alpha-Al2O3 [R-3c], C on Al's site next to Ca on Al's site, charge -3, spin 1/2, about C1 symmetry, nucleus: O with 1 C at 1.41 Å, 2 Al at 1.85 to 1.92 Å and 1 Ca at 2.12 Å, 1.41 Å from the atom with the most spin by HSE => p-orbital spin population in the atom's PAW sphere 0.033 electrons
monoclinic hafnium oxide, C-Zr pair (C_{O}–Zr_{Hf}), charge -1, spin 1/2, on the O site with 4 Hf at a mean 2.20 Å, about C1 symmetry, nucleus: O with 4 Hf at 2.15 to 2.23 Å, 2.68 Å from the atom with the most spin by HSE (remark: this charge is never the stable one) => p-orbital spin population in the atom's PAW sphere 0.024 electrons
monoclinic zirconia, vanadium atom occupying a Zr lattice site, charge 0, spin 1/2, about C1 symmetry, nucleus: O with 1 V at 1.87 Å and 2 Zr at 2.09 to 2.18 Å, 1.87 Å from the atom with the most spin by HSE => p-orbital spin population in the atom's PAW sphere 0.002 electrons
wurtzite aluminum nitride [No. 186], Ca-vacancy pair (Ca_{Al}–V_{N}), charge -1, spin 1/2, about C1 symmetry, nucleus: N with 4 Al at 1.87 to 1.93 Å, 4.84 Å from the atom with the most spin by HSE => p-orbital spin population in the atom's PAW sphere 0.020 electrons